DFT results

Ga7Al7Sb2As12 (space group P1), short dopant–dopant distance | PET-OMat-S+D3(BJ) (machine-learned potential) | interaction energy of the pair (negative for attraction) 0.116 eV
Ge2AlSi13 (space group P1), short dopant–dopant distance | PBEsol | interaction energy of the pair (negative for attraction) 0.027 eV
Mg2Cd4Zn4TeS9 (space group R3m), far pair | vdW-DF-C09 (remark: doubtful: it includes the strain energy of another functional's geometry) | interaction energy of the pair (negative for attraction) -0.463 eV
Li21Al2Ga12 intermetallic (space group P-1), short dopant–dopant distance | PET-MAD-S 1.6 (machine-learned potential) | interaction energy of the pair (negative for attraction) 0.019 eV
In7Sb7S7P2Te12 (space group P1), close pair | rVV10 (remark: doubtful: the cells may differ in a second way, such as a distortion that only some of them made, so their differences needn't come from the stated change) | interaction energy of the pair (negative for attraction) 0.178 eV
Na9Cd2Ag16 (space group Cmmm), close pair | r2SCAN (remark: doubtful) | interaction energy of the pair (negative for attraction) 0.021 eV